Calculated properties

When Rb$_{2}$RhNp$_{2}$S$_{6}$ (space group C2/m) is calculated with r2SCAN+rVV10, the Rh–S nearest-neighbor distance is 2.46 Å, the Np–S nearest-neighbor distance is 2.71 Å and the Rb–S nearest-neighbor distance is 3.28 Å. When K3TbGe3O8(OH)2 (space group No. 62) is calculated with r2SCAN, the potassium 3p occupation number per atom is 6.0, the occupied K 3p band centre relative to the VBM is -11.33 eV, the terbium 5d occupation number per atom is 1.2, the occupied Tb 5d band centre relative to the VBM is -1.93 eV, the germanium 4s occupation number per atom is 0.6 and the occupied Ge 4s band centre relative to the VBM is -6.60 eV. We ran r2SCAN on La$_{2}$Pd$_{3}$AlSi$_{4}$ (space group P$\bar{4}$m2) and found that its density of states at the Fermi energy is 0.35 per eV per atom. When CuHgSBr (space group Pbam) is calculated with r2SCAN, the energy separation between the two highest valence bands is 0.00 eV. When CsCuAm$_{2}$Se$_{4}$ (space group Cmcm) is calculated with r2SCAN+rVV10, the cesium 5p occupation number per atom is 6.0, the occupied Cs 5p band center relative to the Fermi level is -8.32 eV, the copper 3d occupation number per atom is 9.7, the occupied Cu 3d band center relative to the Fermi level is -2.29 eV, the americium 6d occupation number per atom is 1.9 and the americium 5f occupation number per atom is 6.5. We ran r2SCAN on K$_{2}$Li$_{3}$GaO$_{4}$ (space group P2$_{1}$/c) and found that its energy separation between the two highest valence bands is 0.00 eV. We ran r2SCAN+U on BaSrNiF$_{6}$ (space group P$\bar{3}$1c) and found that its local magnetic moment on Ni is 1.76 μB. When Sc$_{3}$AuSi$_{3}$ (space group Pnma) is calculated with r2SCAN, the ρλ product along the least favorable axis is 54.7 ×10⁻¹⁶ Ω m². When LaFe$_{2}$SnO$_{6}$ (space group P1) is calculated with r2SCAN+U, the average partial charge on lanthanum by Bader partitioning is 2.17 e, the average partial charge on iron by Bader partitioning is 1.67 e, the average partial charge on tin by Bader partitioning is 2.51 e and the average partial charge on oxygen by Bader partitioning is -1.33 e. When PtSi$_{2}$ (space group Fm$\bar{3}$m) is calculated with r2SCAN, the ΔE$_{f}$ is -0.43 eV per atom. We ran r2SCAN on Ag$_{3}$Se$_{2}$ (space group C2/m) and found that its ω$_{p}$ is 2.89 eV, its v$_{F}$,rms is 3.21 ×10⁵ m/s, its figure of merit ρ$_{0λ}$ is 20.8 ×10⁻¹⁶ Ω m², its lowest Drude plasma frequency is 2.70 eV, its plasma frequency along the direction where it is highest is 3.06 eV and its ρλ along the most favorable axis is 19.2 ×10⁻¹⁶ Ω m². When paranatrolite (Na$_{2}$Al$_{2}$Si$_{3}$O$_{10}$·3H$_{2}$O) is calculated with r2SCAN, the b-axis electron effective mass is 0.52 mₑ and the effective mass of electrons in the plane perpendicular to that direction is 0.51 mₑ. When Sr$_{2}$CdBr$_{6}$ (space group P$\bar{3}$) is calculated with r2SCAN+rVV10, the cadmium 4d occupation number per atom is 10, the occupied Cd 4d band centre relative to the VBM is -7.24 eV, the bromine 4p occupation number per atom is 5.7 and the occupied Br 4p band centre relative to the VBM is -1.38 eV. We ran r2SCAN+rVV10 shifted to the HSE06 gap on Sr$_{5}$Si$_{2}$As$_{6}$ (space group Pbam) and found that its calculated absorption edge offset above E$_{g}$ is 0.44 eV, its absorption threshold for vertical transitions at α = 10 μm⁻¹ is 2.40 eV, its optical absorption coefficient for vertical transitions at a wavelength of 589 nm is 7.1 per μm and its ideal PCE at 0.5 μm absorber thickness (direct transitions only) is 14.0 %. When Rb$_{3}$AuSi$_{4}$ (space group Pmmn) is calculated with r2SCAN, the conduction-band effective mass along c is 0.36 mₑ, the electron effective mass along a is 0.65 mₑ and the b-axis electron effective mass is 1.2 mₑ. When GaZrBr$_{7}$ (space group Pc) is calculated with r2SCAN+rVV10, the shear modulus of elasticity is 4.5 GPa, the elastic modulus (E) is 11.7 GPa, the transverse contraction ratio is 0.30, the ρ$_{calc}$ is 3.73 g/cm^3, the K is 9.1 GPa and the universal elastic anisotropy index is 2.1. We ran r2SCAN+rVV10 on Sr$_{3}$Ag$_{4}$Sb$_{4}$ (space group Immm) and found that its density of states at the Fermi level with spin-orbit coupling is 0.15 per eV per atom. We ran r2SCAN+rVV10 on La$_{4}$Sb$_{3}$Te (space group P2/c) and found that its density of states at the Fermi energy is 0.30 per eV per atom. We ran r2SCAN+rVV10 on Y$_{4}$SbTe$_{7}$ (space group P$\bar{4}$m2) and found that its average partial charge on yttrium by Bader partitioning is 1.82 e, its average partial charge on antimony by Bader partitioning is -0.52 e and its average partial charge on tellurium by Bader partitioning is -0.97 e. When CsGeAsTe3 (space group P21/m) is calculated with r2SCAN+rVV10, the volume per atom is 35.3 Å³/atom. We ran r2SCAN on Y$_{4}$GaSe$_{2}$S (space group P2/m) and found that its imaginary part of the interband dielectric function at 3 eV is 6.1 and its imaginary part of the interband dielectric function at 5 eV is 6.0. We ran r2SCAN on LuCo4B4 (space group P42/nmc) and found that its shear modulus of elasticity is 116 GPa, its elastic modulus (E) is 300 GPa, its transverse contraction ratio is 0.29, its ρ$_{calc}$ is 8.91 g/cm^3, its K is 243 GPa and its universal elastic anisotropy index is 0.80. We ran r2SCAN on MgCu$_{4}$Ge$_{2}$ (space group R$\bar{3}$m) and found that its ρλ product along the least favorable axis is 19.5 ×10⁻¹⁶ Ω m². When Pd15AuSn4 (space group P4/mmm) is calculated with r2SCAN, the ρλ product along the least favorable axis is 29.2 ×10⁻¹⁶ Ω m².